DFT results

Compound & Case & Functional & Remark & Result \\
\hline
a-InGaZnO$_{4}$ (cooling rate 3 K/ps) & Zn atom (bonded to 4 O; 3.51 Å from the defect) at an O vacancy holding one H (charge -1; as H on metal; the missing O was bonded to 2 In and 1 Zn; nearest metals Zn at 1.4 Å, Ga at 1.5 Å, In at 2.4 Å, Zn at 2.9 Å and Zn at 3.5 Å) & LAK on r2SCAN geometries & such values missed their lab check; a learned potential made the glass; metals trap two of the electrons, and in HSE06 such forms are almost never as stable as charge +1 & quadrupole coupling C_Q of ⁶⁷Zn 33.6 MHz \\
amorphous SiO$_{2}$ with 4.1 OH/nm² & reaction O-H* + BuCHCH2 → O-(BuCHCH2·H)* (BuCHCH2 = 1-hexene), 1.45 nm² supercell & ωB97M-V//r2SCAN+rVV10 & r2SCAN+rVV10 missed its lab check on barriers; a higher saddle may lie on the way; an unconfirmed saddle; one patch of a glass that a learned potential made; the slab has a lower form & activation barrier (from the adsorbed state) 1.81 eV; transition-state energy (relative to the separated reactants) 0.96 eV \\